Calculated properties

amorphous Ta<sub>2</sub>O<sub>5</sub> sandwiched between TiN(001) electrodes, model's 25 Ti atoms bonded to five N and one O in the electrode in a stack
functional: PBEsol on r²SCAN geometries
remark: atoms' shifts narrowly missed their lab check; one small model of the interface
average Ti 2p core-level shift in the initial-state approximation, relative to the mean binding energy inside the electrode: 0.14 eV
min. initial-state Ti 2p BE shift vs. the mean BE inside the electrode: -0.16 eV
highest Ti 2p binding energy shift in the initial-state approximation, relative to the average binding energy in the electrode interior: 0.42 eV

w-ZnO:Mg with Mg at 66.7% of cation sites, (0001) film, equibiaxial strain -1%, one SQS realization (Mg<sub>32</sub>Zn<sub>16</sub>O<sub>48</sub>), lowest unconstrained path found for polarization switching in 48 f.u.
functional: r²SCAN+rVV10
remark: not checked against measurements
polarization switching barrier: 64.3 meV per formula unit

Sr<sub>5</sub>Ti<sub>4</sub>O<sub>13</sub> (Ruddlesden-Popper), (001) film at +3% biaxial strain, space group Cmc21, the ideal Ruddlesden-Popper cell's axes a ≤ b
functional: LDA
remark: not checked against measurements
cell parameter a: 3.963 angstrom
b lattice parameter: 3.963 angstrom
lattice parameter c: 34.694 angstrom
formula unit volume V<sub>fu</sub>: 272.49 Å³
⟨B–X–B⟩ angle (B = octahedral cation, X = bridging anion): 169.2 deg

CH<sub>2</sub>CHCH<sub>2</sub>(ads) → CH<sub>2</sub>CCH<sub>2</sub>(ads) + H(ads) on the Ir(211) surface
functional: optB88-vdW//rev-vdW-DF2
remark: not checked against measurements
reaction energy E<sub>rxn</sub>, non-interacting separate adsorbates: 0.20 eV

antiferrodistortive SrTiO<sub>3</sub>, Cu<sub>Ti</sub> defect, charge -2, spin 1/2, about C1 symmetry, nucleus: Cu with 6 O at 1.98 to 2.11 Å, part of the defect and with the most spin
functional: PBEsol on HSE06 geometries
remark: transition-metal guests' couplings missed their lab check; some of the distortion may be the host's own; the orbital term is left out, and may be large
⁶³Cu anisotropic hyperfine constant b (A∥ = a + 2b): 226 MHz

gaseous pentakis(dimethylamido)tantalum (Ta(NMe2)5), Ta atom (bonded to 5 N), gas phase, single molecule
functional: r²SCAN ΔSCF on r²SCAN+rVV10 geometries
remark: its lab check passed, but lacked some of these elements; less sure for a transition metal in a compound
tantalum 4f7/2 core-electron binding energy shift (ΔCEBE) from Ta bonded to 5 Cl in gaseous TaCl<sub>5</sub>: -4.47 eV
Ta 4f7/2 BE shift, initial-state part (reference: Ta bonded to 5 Cl in gas-phase TaCl<sub>5</sub>): -4.01 eV
final-state contribution to the Ta 4f7/2 core-level shift relative to Ta bonded to 5 Cl in gas-phase TaCl<sub>5</sub>: -0.46 eV

the gas-phase ion-pair formation e⁻ + Se(NEtMe)(OH) → Se(NEtMe)⁺ + OH⁻ + e⁻
functional: CCSD(T)//ωB97X-D3(BJ)
remark: not checked against measurements
0 K thermochemical threshold energy: 8.33 eV

vacant O site near the boundary between non-crystalline SiO<sub>2</sub> and non-crystalline InGaZnO<sub>4</sub>, 0.1 Å into the amorphous SiO2 from interface 2, total charge 0, reaction: the O vacancy + H2 → 2 H on its cations
functional: r2SCAN
remark: one path at one site in one model; not checked against measurements
energy of the initial state with respect to the neutral site plus free H<sub>2</sub>: 0.45 eV
E<sub>TS</sub> relative to neutral site + H<sub>2</sub>(g): 1.80 eV
energy of the final state with respect to the neutral site plus free H<sub>2</sub>: -0.45 eV

rocksalt-structured GaN with substitutional Sc at a cation fraction of 29.2%, stress-free, Ga<sub>34</sub>Sc<sub>14</sub>N<sub>48</sub> SQS supercell, one configuration
functional: r²SCAN+rVV10
V per cation: 19.90 Å³

CH<sub>3</sub>CCH<sub>3</sub> adsorbed on Si-terminated t-WSi<sub>2</sub>(112)
functional: rev-vdW-DF2
remark: this method missed its lab check
formation energy (reference species: CH<sub>4</sub>(g), H<sub>2</sub>(g)): 1.83 eV

gas-phase dissociative ionization e⁻ + Mg(thd)2 → Mg(thd)⁺ + thd + 2 e⁻, thd: 2,2,6,6-tetramethyl-3,5-heptanedionato
functional: B2GP-PLYP-D3(BJ)//ωB97X-D3(BJ)
remark: not checked against measurements
0 K thermochemical threshold energy: 11.52 eV

CoCp(CO) adsorbed on Co/Si-terminated CoSi2(110)
functional: rev-vdW-DF2
remark: this method missed its lab check
formation energy referenced to solid Co and gas-phase CH<sub>4</sub>, H<sub>2</sub>O and H<sub>2</sub>: 5.67 eV

non-crystalline Ga-Zn oxide of metal composition Ga:Zn = 1:5, Zn atom (with a share of the trapped electrons; neighbours O at 2.02, 2.06 and 2.17 Å; nearest metal Zn at 2.51 Å; 3.29 Å from the defect) at an O vacancy holding one H (charge -1; as H on metal; the missing O was bonded to 4 Zn; nearest metals Zn at 1.8 Å, Zn at 1.8 Å, Zn at 2.2 Å, Zn at 2.7 Å and Zn at 3.3 Å)
functional: r²SCAN ΔSCF
remark: not checked against measurements; a learned potential made the glass; metals trap two of the electrons, and in HSE06 such forms are almost never as stable as charge +1; without the cell's charged background, about 0.2 eV higher per unit of positive charge
ΔE<sub>B</sub>(Zn 2p) with respect to the pristine-film Zn average: -0.10 eV

rutile SnO<sub>2</sub> (space group P4<sub>2</sub>/mnm), Ti<sub>Sn</sub> defect, neutral, defect concentration 1 × 10²⁰ cm⁻³
functional: PBEsol (partly with r²SCAN force constants) + T-matrix and Boltzmann transport
remark: the same calculation in r2SCAN missed its lab check
average rate of phonon scattering by defects at 1.5 THz: 0.41 ns⁻¹
average rate of phonon scattering by defects at 2 THz: 1.3 ns⁻¹
average rate of phonon scattering by defects at 3 THz: 15 ns⁻¹
average rate of phonon scattering by defects at 4 THz: 13 ns⁻¹
average rate of phonon scattering by defects at 6 THz: 38 ns⁻¹
average rate of phonon scattering by defects at 8 THz: 100 ns⁻¹

Ti solute at the Σ9(221)[1-10] STGB in bcc Mo, one impurity atom per 0.89 nm²
functional: RPBE
remark: the same calculation in r2SCAN missed its lab check
E<sub>seg</sub>,min (from a bulk Mo substitutional site, negative if bound): -0.27 eV

isolated neutral Cu–Rb diatomic system, lowest electronic state found, interaction energy divided by the bare nuclear Coulomb repulsion
functional: scalar-relativistic r²SCAN
remark: not checked against measurements
screening function of the repulsive pair potential at 2 Å: 4.92e-05
screening function of the repulsive pair potential at 2.2 Å: -9.57e-05
screening function of the repulsive pair potential at 2.4 Å: -0.000193

amorphous Ta<sub>2</sub>O<sub>5</sub> with 4.7 OH/nm², reaction Hf(NMe2)4 → HfC8H24N4(H2)* (in which the surface's O-H bond parts, with what it took from the surface in brackets; Hf(NMe2)4 = tetrakis(dimethylamido)hafnium) at a full inhibitor layer of bis(dimethylamino)dimethylsilane (bound by SiMe2(NMe2)2 + H* → SiC4H12N* + C2H7N; 3.1 per nm²), less one molecule per cell,, 1.27 nm² of surface per supercell
functional: r²SCAN+rVV10
remark: not checked against measurements; a lower path may exist; from a constrained structure, not a true saddle; one patch of a glass that a learned potential made; the slab has a lower form
E<sub>TS</sub> relative to the separated reactants: -0.21 eV
ΔE‡ (from the adsorbed state): 0.74 eV

gaseous Rh(allyl)3, name: tris(allyl)rhodium
functional: binary-encounter-Bethe (BEB) theory on Hartree-Fock orbitals with an ωB97M-V threshold
remark: not checked against measurements; Hartree-Fock's electronic state may differ from DFT's
Maxwellian-averaged ionization rate coefficient at an electron temperature of 2 eV: 1.1e-15 m³/s
Maxwellian-averaged ionization rate coefficient at an electron temperature of 3 eV: 7.2e-15 m³/s
Maxwellian-averaged ionization rate coefficient at an electron temperature of 5 eV: 4.1e-14 m³/s
Maxwellian-averaged ionization rate coefficient at an electron temperature of 10 eV: 2e-13 m³/s

Al<sub>2</sub>O<sub>3</sub>/Al<sub>0.25</sub>Ga<sub>0.75</sub>N(0001) stack, added F atom (bonded to 2 Al at 1.69 to 2.01 Å with an angle of 142°; 1.4 Å into the amorphous Al2O3 from the interface at the N face (000-1) of Al0.25Ga0.75N) at an O vacancy with added 2 F (charge 0; 1.2 Å into the amorphous Al2O3 from the interface at the N face (000-1) of Al0.25Ga0.75N) in a stack
functional: PBEsol ΔSCF on HSE06 geometries
remark: atoms' shifts narrowly missed their lab check; one small model of the interface; the glass has partly ordered
F 1s binding energy relative to the Al<sub>0.25</sub>Ga<sub>0.75</sub>N VBM, calibrated to one measured peak: 685.19 eV

TiO<sub>2</sub> in the rutile structure with Ti partially replaced by Sc and P (1 and 1, respectively, in 8 formula units), stress-free Cm structure, most stable atomic arrangement found, ideal rutile cell setting (a ≤ b)
functional: PBEsol on r²SCAN+rVV10 geometries
remark: this method missed its lab check
electronic dielectric constant along a: 6.05
high-frequency dielectric constant along b: 6.05
ε^∞_cc: 7.41

α-cristobalite SiO<sub>2</sub>(101) slab terminated by 4.9 single Si–OH groups per nm² of surface, etch step (*O)3Hf(OH) + HF(g) + H2O(g) → (*O)3HfF + H2O(g) + H2O(g) (HF replacing OH, with H2O as the proton's relay; Hf in place of the reacting Si atom), simulation box with 1.63 nm² in-plane area
functional: rev-vdW-DF2//r²SCAN+rVV10
remark: r2SCAN+rVV10 missed its lab check on barriers; a barrierless path may exist; the saddle may be that of another motion
activation barrier (from an intermediate): 0.63 eV
TS energy relative to isolated reactants: -1.44 eV
reverse barrier from an intermediate: 0.70 eV
overall barrier height (greatest energy of any state above any preceding one, desorption steps included): 1.61 eV

hydrolytic Si–N scission by liquid H2O in a Si(NHSiH<sub>3</sub>)<sub>2</sub>(OH)-NHSiH<sub>3</sub> cluster representing silicon nitride, 3 additional explicit water molecules, pure water, associative pathway, not the lowest one found
functional: DLPNO-CCSD(T)/CBS//B3LYP-D4 plus ωB97M-V/SMD solvation
remark: this method missed its lab check; ωB97M-V's Si-N barriers are far below those from measured etch rates
Gibbs free energy barrier at 25 °C (largest rise from the reactants or any preceding minimum): 119.6 kJ mol⁻¹

Si, N<sub>Si</sub> defect, charge -1, atom: Si with 3 Si at 2.32 to 2.33 Å, 3.1 Å from the defect
functional: r²SCAN ΔSCF
remark: such values missed their lab check; one k-point can split like atoms by about 0.3 eV; the frozen core may make Si's shifts 10 to 20% too large
Si 2p core-level shift relative to the perfect crystal: -1.36 eV
initial-state contribution to the Si 2p core-level shift relative to the perfect crystal: -1.05 eV
ΔE<sub>B</sub>(Si 2p) due to final-state effects (vs. the pristine host): -0.31 eV

amorphous Ru<sub>37</sub>Ta<sub>37</sub>N<sub>26</sub> with one added Mo atom, largest-void insertion with ionic relaxation, mean of the per-site values
functional: RPBE on r²SCAN geometries
remark: not checked against measurements; a learned potential made the glass
E<sub>sol</sub> vs. bulk Mo: 1.20 eV

reaction Ni(acac)2* → Ni(CH3C(O)CC(CH3)O)(acac)* + H* on Al/Ni-terminated NiAl(110) precovered with 2.4 CH3 per nm², 1.64 nm² cell, acac: acetylacetonate
functional: harmonic transition-state theory on RPBE//rev-vdW-DF2
remark: any barrier to entering the layer is left out; may be too fast, as any rise to the separated fragments isn't counted
log10 of the reactive uptake coefficient at 300 °C, excluding site blocking by the layer: -29.5

the reaction CHCHCO* + O* → CCHCO* + OH* on Ni(111)
functional: harmonic transition-state theory on r²SCAN+rVV10//rev-vdW-DF2
remark: the same calculation in rev-vdW-DF2 missed its lab check on barriers
200 °C forward rate constant per site at unit coverages, log10(k/s⁻¹): 0.5
300 °C forward rate constant per site at unit coverages, log10(k/s⁻¹): 2.7
400 °C forward rate constant per site at unit coverages, log10(k/s⁻¹): 4.3
log10 of the reverse rate coefficient in s⁻¹ per surface site at 300 °C, for unit coverages of the reacting species: 4.0

polar o-HfO<sub>2</sub> co-doped with cation-site Sc (3.12%) and anion-site H (1.56%), stress-free, Hf<sub>31</sub>ScO<sub>63</sub>H SQS supercell, one configuration
functional: HSE06
remark: not checked against measurements
unit-cell parameter a: 5.240 angstrom
unit-cell parameter b: 5.033 angstrom
lattice constant c: 5.063 angstrom

Rh (space group Fm-3m), suspended (110)-oriented film, 0.67 nm in thickness,, 5-atomic-layer slab, ordered Cl adsorption on the top side at a coverage of 9.8 × 10¹⁴ atoms/cm²
functional: r2SCAN
remark: magnetic here, unlike the bulk, perhaps spuriously
vertical distance of chlorine above the slab's uppermost atom: 1.52 angstrom
shortest Cl(ads)–Rh interatomic distance: 2.43 angstrom
shortest distance from adsorbed Cl to Cl: 2.69 Å

clean Ru(0001) surface, tris(dimethylamino)silane adsorbed on a full inhibitor layer of aniline (bound by aniline → C6H6N* + ½ H2; 1.9 per nm²), less one molecule per cell,, 1.57 nm² of surface per supercell
functional: r²SCAN+rVV10
shortest H–Ru distance between the molecule and the surface (H in the molecule, Ru in the surface): 1.79 angstrom
z(Si, precursor) − z(top heavy atom, undisturbed layer): 1.2 angstrom
net charge of the adsorbed molecule by Bader charge analysis: 0.07 e

GaAs (space group F-43m), ordered substitutional alloy with Si occupying 1/8 of the As sites, F-43m Ga<sub>8</sub>As<sub>7</sub>Si cell, zero net charge, [111] tensile loading, transverse and shear stresses relaxed
functional: r2SCAN
bond distance r_Ga–As (bond with the largest elongation, ε<sub>tensile</sub> = 0%): 2.459 angstrom
bond distance r_Ga–As (bond with the largest elongation, ε<sub>tensile</sub> = 1%): 2.471 angstrom
bond distance r_Ga–As (bond with the largest elongation, ε<sub>tensile</sub> = 2.5%): 2.492 angstrom
bond distance r_Ga–As (bond with the largest elongation, ε<sub>tensile</sub> = 5%): 2.531 angstrom
bond distance r_Ga–As (bond with the largest elongation, ε<sub>tensile</sub> = 7.5%): 2.579 angstrom
bond distance r_Ga–As (bond with the largest elongation, ε<sub>tensile</sub> = 10%): 2.638 angstrom

the gas-phase reaction AlMe3(CO) → AlMe3 + CO
functional: PBE0-D3(BJ)
d(Al-C) to the leaving ligand in the reactant: 2.212 angstrom
total Wiberg-Mayer bond order to the leaving ligand: 0.47
relaxed force constant of the breaking bond: 42 N/m
Q<sub>Bader</sub>(L), L = leaving ligand, reactant geometry: -0.06 e
ΔE<sub>elec</sub> for dissociation into unrelaxed fragments: 47 kJ mol⁻¹

the gas-phase reaction Ta(vinyl)F4 → TaF4 + vinyl
functional: ωB97M-V//PBE0-D3(BJ)
remark: not checked against measurements
reaction enthalpy for bond cleavage at 298 K: 323.0 kJ mol⁻¹
Δ<sub>r</sub>G (298 K, 1 bar): 271 kJ mol⁻¹
Δ<sub>r</sub>G (500 K, 1 bar): 234 kJ mol⁻¹
Δ<sub>r</sub>G (700 K, 1 bar): 198 kJ mol⁻¹